Simulation summary

crystal & symmetry & system & theory & remark & result \\
\hline
FeTi2Ge2 & #127 & - & PBEsol & - & volume 14.4 Å³/atom \\
CrFe5Al4 & #123 & +1.5% uniaxial strain along [001] & PBEsol & doubtful & magnetic moment 0.15 μB/atom \\
VSn2S3Te2Se & #8 & - & MS0 & doubtful & density of states within about 0.2 eV of the Fermi level 0.243 states/eV per atom \\
HfZrSe2Te2 & #164 & - & OFR2 & doubtful: it includes the strain energy of another functional's geometry & formation energy -1.20 eV/atom \\
PtNi3Cu3Al & R3m & - & EAM (force field) & without LO-TO splitting & highest zone-center phonon 313 cm-1 \\
cubic Pb2ScNbO6 & Fm-3m & - & TASK & - & hole mass (harmonic mean over directions) 0.813 m_e \\
In2B2As3Bi & #42 & - & PBEsol & - & density of states within about 0.2 eV of the Fermi level 0.417 states/eV per atom \\
Ta3MoCo3Al & #187 & - & PBEsol & - & volume 14.3 Å³/atom \\
LiYbSe2 & R-3m & - & HSE06 & - & bulk modulus 46 GPa \\
HfSn3S7Se & R3m & - & PBEsol & - & volume 23.4 Å³/atom \\
Mn3ZnGe2 & #191 & on the lattice of Mn3SnGe2 & r2SCAN & - & magnetic moment 1.40 μB/atom \\
1T-PdSe2 & - & - & HSE12s & - & density of states within about 0.2 eV of the Fermi level 0.296 states/eV per atom; mean Fermi velocity 4.960 10⁵ m/s \\